At the r²SCAN+U level, gadolinium manganite (space group Pnma) shows a calculated smallest valence-to-conduction band separation at the same k-point of 0.47 eV.
According to BEEF-vdW, Tl-2212 (space group I4/mmm) has a Cu spin magnetic moment ms of 0.00 μB.